Computed values

Calculations on an O vacancy with 2 N in place of 2 O beside it near the interface of amorphous Al2O3 on amorphous InGa3Zn2O8 (0.3 Å into the amorphous InGa3Zn2O8 from interface 1) with hybrid DFT (HSE06) (remark: one site in one model; involves a charge at which two N have bonded as N2 or its anion; the defect moves or rebonds away from this site; includes a wider rearrangement of the stack; an unsure charge correction; this method missed its lab check) yield a thermodynamic transition level ε(+6/+3) relative to the valence band maximum of amorphous InGa3Zn2O8 of 2.03 eV.